Formula  Space group  Case  Functional  Frequency at 50% cumulative lattice thermal conductivity for 100 nm grains [cm^-1]  Frequency at 90% cumulative lattice thermal conductivity for 100 nm grains [cm^-1]
orthorhombic CuPtO2  Pmna  at a temperature of 300 K  r²SCAN  91  190
Ruddlesden-Popper Ca2MnO4  I41/acd  at a temperature of 300 K  r²SCAN+U  139  484
monoclinic Na3Mg2P5O16  P2/c  at a temperature of 600 K  r²SCAN  72  548
Mn2SiSe4 olivine  -  at a temperature of 600 K  r²SCAN  43  116
tetragonal CuHg2AlSe4  I-4  at a temperature of 300 K  r²SCAN+rVV10  32  93
triclinic CuGaBrCl3  P1  at a temperature of 300 K  r²SCAN+rVV10  29  46
monoclinic LiCoF4  P21/c  at a temperature of 300 K  r²SCAN+U  96  217
orthorhombic MnScAlS4  Imma  at a temperature of 600 K  r²SCAN  61  227